corundum (Al2O3), Ir_i defect, charge 0, spin 1/2, about C1 symmetry, nucleus: Al with 4 O at 1.76 to 2.01 Å and 1 Ir at 2.18 Å, 2.18 Å from the atom with the most spin | DD-PBE0 on HSE06 geometries (remark: this charge is never the stable one; the isotropic part lacks core polarization) | isotropic hyperfine parameter a for ²⁷Al: -62.5 MHz | axial part b of the aluminum-27 hyperfine interaction (A∥ = A_iso + 2b): -1.04 MHz
CoSi (space group P213), B20 structure, in tension along [110], other stresses relaxed | DFT (r2SCAN) | transverse strain along [001] at 13.2% tensile strain: -3.1 % | transverse strain along [001] at 15% tensile strain: -3.4 %
thermally activated ALD of ruthenium on Ru(10-15) using Ru(η6-C6H5Et)(η4-1,3-C6H8)/CH3OH cycles, doses: 10 Pa for 2 s then 100 Pa for 10 s, with 5 s purges, PhEt: ethylbenzene, chd: 1,3-cyclohexadiene | a mean-field microkinetic model on r²SCAN+rVV10//rev-vdW-DF2 (worse than guessing on published processes) (remark: this model missed its lab check; every site acts as a step edge in the model; the precursor already loosens a ligand as it lands; the model has no sink for the precursor's carbon, so any that stays limits growth; no growth of Ru, with solid C favoured; that may be false, as this functional puts deposition too far uphill) | net growth per cycle (GPC) of Ru at 100 °C: 0.029 atoms/nm²
hydroxylated m-ZrO2(-111) slab with 4.5 bridge-bonded OH per nm² of surface, C atom (bonded to 3 H and C; one of 2 alike) of intact adsorbed Ru(EtCp)2, adsorbed at a surface density of 0.75 × 10¹⁴ per cm² | r²SCAN on r²SCAN+rVV10 geometries | Bader atomic charge q(C) in the electronic ground state: 0.04 e | atoms-in-molecules (AIM) charge on C with the core vacancy present and its charge counted: -1.09 e | core-hole-induced increase in the adsorbate's Bader electron count (overestimates CT): 0.06
zinc-blende InP, Au_In defect, charge +1, spin 3/2, about Td symmetry, nucleus: P with 1 Au at 2.45 Å and 3 In at 2.58 Å, 2.45 Å from the atom with the most spin, mean of 4 alike | hybrid DFT (HSE06) (remark: the ground state is unsure) | atomic spin population (Voronoi partitioning): 0.356 electrons | s-orbital spin population in the atom's PAW sphere: 0.011 electrons | p-orbital spin population in the atom's PAW sphere: 0.192 electrons | Nd↑ − Nd↓ in the atom's PAW sphere: 0.003 electrons
gaseous Ni(HCOO)(acac), acac: acetylacetonate | ωB97M-V//ωB97X-D3(BJ) (remark: the singlet is spin-contaminated, so the true gap may be twice this; a ground state's spin is unsure) | S–T gap (E_singlet − E_triplet): 4.4 kJ/mol
beta-Ga2O3 (space group C2/m), Na_Ga defect, gallium site having 6 oxygen neighbours, mean distance 2.00 Å, excess of spin-up over spin-down worth 1 μB at charge +1 and 0 μB at charge 0 | HISS | mass-weighted structural difference ΔQ = (Σ mi ΔR_i²)^½ between charge states +1 and 0: 2.93 amu^½ Å | maximum displacement of any atom between the q = +1 and q = 0 geometries: 0.21 Å
loss of one O atom from adsorbed CH3NC(CH3)(O)O to the Cu(111) surface, leaving CH3NC(CH3)O* and O* | optB88-vdW//rev-vdW-DF2 (remark: the same calculation in rev-vdW-DF2 missed its lab check) | Ea from the adsorbed reactant: 0.15 eV
zinc-blende CdTe (space group F-43m), Os_Cd defect, spin magnetic moments of 0 and 1 μB in charge states +2 and +1, respectively | HISS + one-dimensional multiphonon theory with HSE06 coupling (remark: such values missed their lab check badly, and real capture can be far faster) | hole capture cross-section σp at 300 K via direct multiphonon emission, defect charge q = +1 before capture: 4.5e-16 cm²
SnS2-supported HfSSe layer (Se-Hf-S upward) in AbC AcB registry, stacking written from the bottom layer up, anion sites capitalized, lattice mismatch fully accommodated by strain | rev-vdW-DF2 (remark: not checked against measurements) | electrostatic potential of the top vacuum region relative to the bottom one: 141.4 mV | interlayer shear mode frequency in the rigid-layer approximation: 14.6 cm-1 | interlayer breathing mode of rigid layers: 31.1 cm-1
amorphous silicon nitride with excess silicon and 13 at.% incorporated H (SiN:H, simulated as Si52N56H16), one Ar atom | PBE0-D3(BJ) on r²SCAN+rVV10 geometries (remark: not checked against measurements; the glass is a bond-switching model) | median permeation activation energy EP (5 cells, maximum along the most favorable pathway through the glass, measured from the free gas): 5.18 eV | energy barrier for diffusion along the easiest path through the glass (highest point minus lowest-energy site, median of 5 supercells): 4.92 eV
CdSe (space group P63mc), wurtzite structure, in shear on (10-10) along [-12-10], other stresses relaxed | DFT (r2SCAN) | volume strain εV under 1.4% applied shear strain: 0.0 % | volume strain εV under 3.5% applied shear strain: -0.1 % | volume strain εV under 7% applied shear strain: -0.3 % | volume strain εV under 10.5% applied shear strain: -0.6 % | volume strain εV under 14% applied shear strain: -1.2 % | volume strain εV under 17.5% applied shear strain: -2.0 %
Rh(MeCp)(chd) adsorbed on Rh(211) precovered with 7.3 CO per nm², 1.78 nm² cell, chd: 1,3-cyclohexadiene | rev-vdW-DF2 (remark: this method missed its lab check on clean surfaces) | adsorption energy ΔE_ads (exothermic negative): -2.39 eV
Mo (space group Im-3m), randomly placed Mn atoms on Mo sites, 12.0 per 100 lattice sites, begun with parallel moments | DFT-PBEsol (remark: from only two cells) | approximate relative contribution of molybdenum to the PDOS at EF: 74 % | approximate relative contribution of manganese to the PDOS at EF: 26 %
a free-standing (100) film of 7 cation layers cut from rock salt (Fm-3m) MgO, 3×3 cell, bare, doped with 1 Be for Mg per 79 Å² cell, dopants in the second cation layer | one-shot HSE06 on r²SCAN+rVV10 orbitals and geometries (remark: not checked against measurements; the k-mesh can miss a band edge) | ionisation energy at the face closer to the dopants: 5.96 eV | energy from the valence band maximum to the vacuum level at the far face: 6.27 eV | electron affinity Eea of the film face nearer the dopant atoms: 1.14 eV | depth of the conduction band minimum below the vacuum level of the far face: 1.45 eV | calculated VBM–CBM gap (counting any surface states): 4.82 eV
dimerized Si(100) (2×1) with a monolayer of F, one on each dimer atom, N atom (in H8NSi3; bonded to 3 Si) of reacted trisilylamine (split into FH8NSi3 (with F from the slab, with no bond to the surface) and H (on Si)), adsorbed at a surface density of 0.85 × 10¹⁴ per cm² | PBEsol ΔSCF on r²SCAN+rVV10 geometries (remark: not checked against measurements; other products may be lower) | N 1s chemical shift referenced to the nitrogen atom bonded to 3 Si in the free SiH3(NSi2H6) molecule: -0.23 eV